DFT results

According to a dielectric-dependent hybrid with spin–orbit coupling, the interface of BaxPb1−xTiO3 (x = 0.5) with BaSnO3, coherently strained to (001)-oriented PrScO3 has a hole barrier from the first layer into the second of 1.304 eV, a theoretical first layer's gap of 2.631 eV and a theoretical second layer's gap of 3.555 eV.
At the a dielectric-dependent hybrid with spin–orbit coupling level, the interface of β-Ga2O3 with β-AlGaO3, coherently strained to (001)-oriented β-Al0.5Ga1.5O3 (remark: this method failed a lab check: barrier for holes) shows a hole barrier from the first layer into the second of 0.096 eV.
At the a dielectric-dependent hybrid with spin–orbit coupling level, the interface of β-Al0.5In0.25Ga1.25O3 with β-AlxIn1−xGaO3 (x = 0.5), coherently strained to (010)-oriented β-Ga2O3 (remark: this method failed a lab check: barrier for holes) shows a hole barrier from the first layer into the second of -0.134 eV.
According to HSE06 with spin–orbit coupling, In0.0625Ga0.9375N/Al0.1875Ga0.8125N on Al0.5Ga0.5N(0001) (remark: this method failed a lab check: barrier for holes) has a hole barrier from the first layer into the second of 0.236 eV.
According to HSE06 with spin–orbit coupling, the interface of AlxGa1−xAs (x = 0.875) with Ge, coherently strained to (110)-oriented Ge has a hole barrier from the first layer into the second of -1.167 eV, a theoretical first layer's gap of 1.959 eV and a theoretical second layer's gap of 0.716 eV.
At the a dielectric-dependent hybrid with spin–orbit coupling level, the interface of CaxPb1−xHfO3 (x = 0.5) with KTaxSb1−xO3 (x = 0.75), coherently strained to (001)-oriented Ca0.5Pb0.5HfO3 shows a hole barrier from the first layer into the second of 0.990 eV, a theoretical first layer's gap of 4.387 eV and a theoretical second layer's gap of 3.971 eV.
According to a dielectric-dependent hybrid with spin–orbit coupling, the interface of SrGeO3 with BiAlO3, coherently strained to (001)-oriented BiAlO3 has a hole barrier from the first layer into the second of -1.011 eV, a theoretical first layer's gap of 2.668 eV and a theoretical second layer's gap of 2.973 eV.
At the a dielectric-dependent hybrid with spin–orbit coupling level, the interface of β-Ga2O3 with β-AlGaO3, coherently strained to (−201)-oriented β-Al0.25Ga1.75O3 (remark: this method failed a lab check: barrier for holes) shows a hole barrier from the first layer into the second of 0.169 eV.